DFT (r2SCAN) gives Al<sub>2</sub>LaMg<sub>2</sub> (I4/mmm) a hyperbolic window width of 0.00 eV and an average interband dielectric loss factor ε″ over the 800–2500 nm band of 35.
DFT (r2SCAN) predicts that CuNiSn<sub>2</sub> (P2<sub>1</sub>/m) has a hyperbolic window width of 0.00 eV and an average interband dielectric loss factor ε″ over the 800–2500 nm band of 52.
DFT (r2SCAN) predicts that NiScZn<sub>11</sub> (C2/m) has a hyperbolic window width of 0.00 eV and an average interband dielectric loss factor ε″ over the 800–2500 nm band of 45.
DFT (r2SCAN) gives Y5Cu4Zn (P4/mmm) a hyperbolic window width of 0.00 eV and an average interband dielectric loss factor ε″ over the 800–2500 nm band of 32.
DFT (r2SCAN) gives CaZn<sub>11</sub> (I4<sub>1</sub>/amd) a hyperbolic window width of 0.00 eV and an average interband dielectric loss factor ε″ over the 800–2500 nm band of 56.
DFT (r2SCAN) gives AgInSc (P-6m2) a hyperbolic window width of 0.00 eV and an average interband dielectric loss factor ε″ over the 800–2500 nm band of 18.
DFT (r2SCAN) gives GaNi<sub>2</sub>Sc<sub>2</sub> (Cmmm) a hyperbolic window width of 0.00 eV and an average interband dielectric loss factor ε″ over the 800–2500 nm band of 34.
DFT (r2SCAN) predicts that Al<sub>12</sub>Ga<sub>2</sub>Zn<sub>5</sub> (Immm) has a hyperbolic window width of 0.00 eV and an average interband dielectric loss factor ε″ over the 800–2500 nm band of 59.